Te3As4 [R-3m, rhombohedral], uniaxial strain ∥ [0001]: -3% by BEEF-vdW (remark: doubtful: the k-mesh, or the interpolation on it, may be too coarse) => density of states within about 0.4 eV of the Fermi level 0.193 states/eV per atom
Nb4Mo3Ru2 [P-3m1, trigonal] by DFT-r2SCAN => volume 16.2 Å³ per atom
LaPdMnGe2 [I-4m2, tetragonal], up-up-down spin configuration by MS-PBEl => net magnetic moment 0.26 μB per atom
LaCoGe6 [P4/mmm] by DFT-HSE06 (remark: without LO-TO splitting) => highest zone-center phonon frequency 216 cm⁻¹
Tl2WBr6 [Fm-3m, cubic] by DFT-PBEsol => Poisson's ratio (Hill average) 0.316, longitudinal speed of sound in a polycrystal 2.209 km/s, transverse speed of sound in a polycrystal 1.147 km/s, elastic Debye temperature 124.6 K
NbWSi2C4 [P3m1] by PBEsol+DMFT => computed band gap 0.00 eV
NbRuCo [P6_3/mmc, hexagonal] by DFT-HSE06 => lowest optical phonon at the zone centre (negative if imaginary) 122.5 cm⁻¹
C2HgN2Se2 [P2_1/c, monoclinic] by TASK => mean electron effective mass 1.19 electron masses
RbLi2SbCl6 [R-3] by SevenNet-l3i5 (machine-learned potential) => shear modulus (Hill average) 6.44 GPa, Young's modulus (Hill average) 16.66 GPa, elastic constant C11 28.20 GPa, elastic constant C12 10.25 GPa, elastic constant C13 7.15 GPa, elastic constant C33 19.08 GPa
ZnSiO3 [Ibam, orthorhombic], under uniaxial strain of +2% in the [001] direction, other dimensions fixed by MS1 => energy relative to the unstrained cell 5.417 meV/atom, uniaxial stress, positive in tension 6.171 GPa
W2CoPt9 [P4/mmm, tetragonal] by DFT-r2SCAN => formation energy -0.16 eV per atom
Zr8Co4SnSb3 [Cm, monoclinic] by DFT-HSE06 => density of states within about 0.4 eV of the Fermi level 0.574 states/eV per atom